| Compound | Symmetry | System | Theory | Remark | Result |
|---|---|---|---|---|---|
| amorphous oxide of Ga and Zn in the atomic ratio 1:5 | - | Zn atom (bonded to 4 O; 3.66 Å from the defect) at an O vacancy holding two H (charge +2; as one H on metal and a hydroxyl; the missing O was bonded to 4 Zn; nearest metals Zn at 1.9 Å, Zn at 2.0 Å, Zn at 2.4 Å, Zn at 2.7 Å and Zn at 3.5 Å) | HSE06 on r2SCAN geometries | such values missed their lab check; a learned potential made the glass; the sign means little, as η is near 1 | ⁶⁷Zn quadrupole coupling constant (C_Q) -26.9 MHz |
| aqueous reaction [As(C₆H₄O₂)(OH)₄]⁻ → [AsO₃(C₆H₅O₂)]²⁻ + H₂O + H⁺ | - | ligand, in any protonation state: catecholate | DLPNO-CCSD(T)/CBS//B3LYP-D4 plus ωB97M-V/SMD solvation with no outer waters and a literature proton hydration energy | the same calculation in ωB97M-V/SMD missed its lab check; the method's mean absolute error on like measurements is 4.4 log units | −log₁₀ Ka (T = 25 °C) 8.1 |
| Si₂N₂O | Cmc2₁, No. 36 | Pd interstitial, in the lowest form on its migration path | HSE | not checked against measurements | lowest principal elastic dipole moment at charge 0 (positive sign: defect expands the lattice) 1.9 eV; intermediate eigenvalue of the elastic dipole tensor in charge state 0 (positive for lattice expansion) 2.1 eV; highest principal component of the elastic dipole tensor, P_max (charge state 0, positive for expansion of the host) 4.3 eV |
| amorphous indium zinc oxide (In:Zn = 1:2 in atomic ratio) with interstitial oxygen | - | Fermi level at the conduction band minimum, against ½O2 | HISS | a learned potential made the glass; not checked against measurements, and a related check on crystals missed | standard deviation of the defect formation energy across sites (q = -2) 0.43 eV |
| clean a-InGaZnO₄ | - | band of the symmetric Zn-O stretch of O bonded to Al and three Zn (mixed with the motion of the slab's own bonds; one mode per cell) at the reacting site before the step AlMe2* → AlMe* + Me* (earlier: AlMe3 monomer dissociates at its bond to Me), 1.2 nm² cell | rev-vdW-DF2 | one small patch, and a learned potential made the glass | bond length averaged over the stretching bonds 1.993 Å |
| ScF3(100) at its fivefold site | - | ligand transfer F* + Sn(acac)2 → acac* + SnF(acac), which hands acac to a top Sc atom (originally bonded to 5 F), 1.62 nm² cell | r2SCAN+rVV10 | the product has a lower form | reaction ZPE change, ΔZPE_rxn (separated products minus separated reactants) 0.01 eV |
| wurtzite Al₀.₆₇Sc₀.₃₃N(0001) thin-film capacitor with its top and bottom Pt(111) electrodes shorted together | - | 8 cation planes thick, ordered alloy with zigzag chains of the rarer cation, fcc Pt strained to fit the film, single domain, with 1/3 F added for each outermost cation at its top interface, polarized toward the top interface, at the interface that the polarization points toward | r2SCAN+rVV10 | not checked against measurements; the film reconstructed here | maximum N–cation rumpling at the film's termination (positive for N outward) 1.07 Å |
| an In vacancy near the interface of Al2O3 on In-terminated InP(001) | - | 0.2 Å into the InP from interface 1, the upper cation-terminated (001) face of InP against Al2O3, at a site bonded to 3 O + 2 P, Fermi level at the VBM of InP, against tetragonal In | HSE | one site in one model; the defect moves or rebonds away from this site; includes a wider rearrangement of the stack; a hybrid's energy for a metal is a doubtful reference; not checked against measurements | defect formation energy in charge state +2 1.45 eV; defect formation energy in charge state +1 1.47 eV |
| amorphous oxide of Ga and Zn in the atomic ratio 1:2 | - | O atom (bonded to 2 Ga and 2 Zn at 1.86 to 2.40 Å), defect-free, quenched sample 3 | HSE06 on r2SCAN geometries | such values missed their lab check; a learned potential made the glass | ¹⁷O NMR quadrupolar coupling parameter C_Q 3.60 MHz |
| aqueous cleavage of the Ge-Si bond of Ge(OH)2-Si on an edge of a ten-atom cage cut from silicon and capped with H, as on a (100) face, with Si elsewhere (a cluster model of SiGe) by F⁻ | - | 3 further explicit waters, etchant at 1 mol/L, associative path | ωB97M-V/SMD//B3LYP-D4 | this method missed its lab check; the change with temperature is unreliable; ωB97M-V's barriers for Ge and SiGe are far above those from measured etch rates | Gibbs free energy barrier at 80 °C (largest rise from the reactants or any preceding minimum) 129.7 kJ/mol; common logarithm of the transition-state theory (TST) rate per bond per second in 1 molar etchant at 80 °C -6.3 |
| reaction Ni(CH₂CHCH₂)₂* → Ni(CH₂CHCH₂)* + CH₂CHCH₂* on the Ni/Si termination of NiSi(111) precovered by I at 5.2 per nm² | - | 1.16 nm² cell | r2SCAN+rVV10//rev-vdW-DF2 | the same calculation in rev-vdW-DF2 missed its lab check on clean surfaces' barriers; the saddle has no imaginary mode on a rigid slab; the surface itself rearranges | energy of the activated complex relative to the reactant in the gas phase -0.86 eV; change in transition-state energy from the clean surface, with both energies relative to the gas 2.07 eV |
| amorphous InGaZnO₄ with one added Au atom | - | charge +3, mean over cells' lowest sites | r²SCAN | this method missed its lab check; a learned potential made the glass | dNN of Au 1.99 Å |
| baddeleyite (ZrO₂) | - | substitutional N on the O site paired with substitutional Sr on the Zr site, charge +2, spin 1/2, on the O site with 3 Zr at a mean 2.09 Å, about C1 symmetry, nucleus: N with 2 O at 1.34 to 1.36 Å and 2 Zr at 2.41 to 2.63 Å, part of the defect and with the most spin | PBEsol on HSE06 geometries | - | ¹⁴N isotropic hyperfine coupling constant 23.1 MHz; dipolar hyperfine coupling T of ¹⁴N (A∥ = A_iso + 2T) 34.8 MHz; ¹⁴N NQCC 4.84 MHz; net spin within the atom's Voronoi cell 0.573 electrons |
| reaction Ni(CH2CHCH2)(Cp)* → Ni(Cp)* + CH2CHCH2* on Si-terminated NiSi2(111) precovered with 5.2 I per nm² | - | 1.15 nm² cell | rev-vdW-DF2 | this method missed its lab check on clean surfaces' barriers; any barrier to entering the layer is left out | energy of the activated complex relative to the reactant in the gas phase -0.33 eV |
| gaseous TiCp(NH2)3 | - | name: triamido(cyclopentadienyl)titanium | binary-encounter-Bethe (BEB) theory on G0W0 levels//ωB97X-D3(BJ) | not checked against measurements | total electron impact ionisation cross-section at 70 eV 25.7 Å²; total electron impact ionisation cross-section at 100 eV 24.9 Å²; total electron impact ionisation cross-section at 200 eV 19.8 Å²; total electron impact ionisation cross-section at 500 eV 11.6 Å²; total electron impact ionisation cross-section at 1000 eV 7.07 Å² |
| aqueous reaction HOOCCOOH + Ge(OH)3(OSiH3) → Ge(OH)3(OC(O)(C(O)(OH))) + SiH3(OH) | - | undissociated molecules at 1 mol/L in pure water, no explicit solvent | LC-ωPBE-D3(BJ)/SMD//B3LYP-D4 | checked against only a few measurements | free-energy change ΔG from reactants to products at 25 °C 14.5 kJ/mol |
| gaseous IrCl2Br | - | name: bromodichloroiridium | binary-encounter-Bethe (BEB) theory on G0W0 levels//ωB97X-D3(BJ) | not checked against measurements | total electron impact ionisation cross-section at 70 eV 17.2 Å²; total electron impact ionisation cross-section at 100 eV 16.4 Å²; total electron impact ionisation cross-section at 200 eV 12.8 Å²; total electron impact ionisation cross-section at 500 eV 7.37 Å²; total electron impact ionisation cross-section at 1000 eV 4.43 Å² |
| bare Mo(110) | - | band of the symmetric Mo-Si stretch of SiH bonded to four Mo (one mode per cell) at the reacting site before the step SiH2* → SiH* + H* (earlier: SiH4 dissociates at its bond to H, then the fragment gives H to the face), 1.1 nm² cell | rev-vdW-DF2 | not checked against measurements | IR band intensity per simulation cell (electric field along the surface normal) 1.4 km/mol |
| rutile TiO₂ | P4₂/mnm, No. 136 | substitutional Rh on the Ti site, charge +2, spin 3/2, about C2 symmetry, nucleus: Rh with 6 O at 1.82 to 1.97 Å, part of the defect and with the most spin | DD-PBE0 on HSE06 geometries | the ground state is unsure | net spin within the atom's Voronoi cell 1.285 electrons |
| surface reaction Si₃H₈* → SiH₃SiHSiH₃* + H* over MnP-structured RhSi(011), Si-terminated, axes b < a < c, with a preadsorbed F density of 10.1 per nm² | - | 1.58 nm² cell | optB88-vdW//rev-vdW-DF2 | the same calculation in rev-vdW-DF2 missed its lab check on clean surfaces' barriers; the layer has a lower arrangement that the search missed; the surface itself rearranges; counts from the reactant's rearranged layer; the top may be too high, as its layer is in a higher form than the reactant's; may include a further rebuilding of the surface; the clean surface was searched harder than the layer; DFT didn't follow the whole path; it binds differently on the clean surface | change in transition-state energy from the clean surface, with both energies relative to the gas -0.50 eV |
| amorphous In-Ga-Zn oxide (In:Ga:Zn = 1:1:4) | - | Zn atom (bonded to 4 O; 2.39 Å from the defect) at interstitial H (charge -1; as a hydroxyl; nearest metals Zn at 2.4 Å, Ga at 2.6 Å, Zn at 2.6 Å, Ga at 2.7 Å and Zn at 2.8 Å) | HSE06 on r2SCAN geometries | such values missed their lab check; a learned potential made the glass; the structure isn't a minimum in HSE06; it may ionize in a larger cell; metals trap two of the electrons, and in HSE06 such forms are almost never as stable as charge +1; includes a lasting rearrangement of the glass | ⁶⁷Zn quadrupole coupling constant (C_Q) 15.8 MHz |
| in-plane N_Te–N_Te neighbour pair in unsupported monolayer 2H-MoTe₂ | - | - | rev-vdW-DF2 | - | lowest-energy charge state for a mid-gap Fermi level 0.00 e |
| [Fe(C₃H₄N₂)₂(H₂O)₄]³⁺(aq) + C₃H₄N₂(aq) ⇌ [Fe(C₃H₄N₂)₃(H₂O)₃]³⁺(aq) + H₂O | - | ligand, in any protonation state: imidazole | LC-ωPBE-D3(BJ)/SMD//B3LYP-D4 with no outer waters | the same calculation in ωB97M-V/SMD missed its lab check; the method's mean absolute error on like measurements is 10.4 log units | binding constant expressed as log10 K at 25 °C 6.7 |
| amorphous oxide of In and Ga in the atomic ratio 2:1 | - | Ga atom (neighbours O at 1.84, 1.88 and 1.92 Å; H at 1.53 Å; nearest metal In at 3.15 Å; 1.53 Å from the defect) at an O vacancy holding two H (charge 0; as two H on metals; the missing O was bonded to 1 In and 2 Ga; nearest metals Ga at 2.0 Å, Ga at 2.1 Å, In at 2.4 Å, In at 2.9 Å and Ga at 3.6 Å) | LAK on r2SCAN geometries | such values missed their lab check; a learned potential made the glass | nuclear quadrupole coupling constant C_Q of ⁷¹Ga -28.0 MHz; η (EFG) 0.58 |
| Si₂CN₄ | Aea2, No. 41 | substitutional K on the Si site | DD-RSH-CAM | - | shortest K–N bond length, q = +3 2.68 Å; displacement of K from the lattice site in charge state +3 3.81 Å; shortest K–N bond length, q = +1 2.73 Å; displacement of K from the lattice site in charge state +1 3.05 Å; shortest K–N bond length, q = 0 2.58 Å; displacement of K from the lattice site in charge state 0 1.62 Å |
| single Ag adatom at an A step (with a square microfacet) of Pd(111) | - | - | transition-state theory on r2SCAN+rVV10 with PBEsol's prefactor | this method missed its lab check on barriers; the slab's magnetism may be an artefact; only a scale, as the barrier is under 3 kT | on-terrace surface-diffusion hopping rate per path at 100 °C 8.4e+10 s⁻¹; on-terrace surface-diffusion hopping rate per path at 250 °C 1.9e+11 s⁻¹; on-terrace surface-diffusion hopping rate per path at 400 °C 3e+11 s⁻¹ |
| the aqueous cleavage of the Si-O bond of SiF-O at a bridgehead of the cage Si(OSiH2O)3SiH (a cluster model of SiO2) by H3PO4 | - | 3 further explicit waters, etchant at 1 mol/L, associative path | ωB97M-V/C-PCM//B3LYP-D4 | this method missed its lab check | Gibbs free energy of association of the separated reactants into the reactant complex at 25 °C 33.9 kJ/mol; free energy of the Si–O bond-forming transition state TS1 relative to the isolated reactants at 25 °C 58.2 kJ/mol; Gibbs free energy change for forming the intermediate adduct from the separated reactants at 25 °C 47.7 kJ/mol; G_rel of transition state 2 (H transfer and Si–O bond rupture, 25 °C, zero at the isolated reactants) 68.1 kJ/mol; G_rel of the product complex (25 °C, reference: infinitely separated reactants) 15.0 kJ/mol |
| RuSi | Pm-3m, No. 221 | Cu diffusion via vacancies, on Ru's site, paired with a vacancy of Ru | r²SCAN | - | Bader charge on Cu in the most stable configuration 0.00 e; magnetic moment of the copper atom in the minimum-energy configuration 0 μB; relaxation volume Ω_rel of the lowest-energy state -5.7 Å³; minimum Cu-Si distance in the ground state 2.51 Å; minimum Cu-Ru distance in the ground state 2.88 Å |
| ZnTe | F-43m | As on Zn's site, charge +1 | r²SCAN | - | As off-site displacement Δr 0.00 Å |
| clean TiN(100) surface after addition of 1.4 F/nm² | - | recoil ejection of TiF from the surface, kick along the outward normal to the group TiF as a whole, which has 5 Ti-N bonds to the surface and whose Ti lies 1.83 Å below the highest atom, 0.71 nm² cell at 0 K, one trajectory after a recoil of 8.762 eV | r2SCAN molecular dynamics | - | ΔE_pot(t = 149.82 fs) 7.79 eV |
| gas-phase ion-pair formation e⁻ + Se(tBu)2 → Se(tBu)⁻ + tBu⁺ + e⁻ | - | - | ωB97M-V//ωB97X-D3(BJ) | not checked against measurements | thermochemical threshold Eth(0 K) 7.09 eV |
| (101)-oriented alpha-cristobalite SiO₂ with a silanol number of 4.9 OH/nm2 (all single silanols) | - | reaction O-Si(SiCl3)Cl(OH)* + H2O → O-Si(SiCl3)(OH)2* + HCl (co-reactant's ligand exchange; following O-H* + Si2Cl6 → O-Si(SiCl3)Cl2* + HCl and then O-Si(SiCl3)Cl2* + H2O → O-Si(SiCl3)Cl(OH)* + HCl; the grafted Si is bonded to one O of the surface; SiCl3 = trichlorosilyl), 1.63 nm² cell | transition-state theory on RPBE//r2SCAN+rVV10 | r2SCAN+rVV10 missed its lab check on barriers; a higher saddle may lie on the way; a lower path may exist | log10 of the pseudo-first-order rate constant (s⁻¹) for reaction of a free site with the gas at 1 Torr and 100 °C -10.3; log10 of the pseudo-first-order rate constant (s⁻¹) for reaction of a free site with the gas at 1 Torr and 200 °C -8.0; log10 of the pseudo-first-order rate constant (s⁻¹) for reaction of a free site with the gas at 1 Torr and 300 °C -6.5; log10 of the pseudo-first-order rate constant (s⁻¹) for reaction of a free site with the gas at 1 Torr and 400 °C -5.4; log10(k/s⁻¹) from the adsorbed state at 100 °C -4.4; log10(k/s⁻¹) from the adsorbed state at 200 °C -1.0 |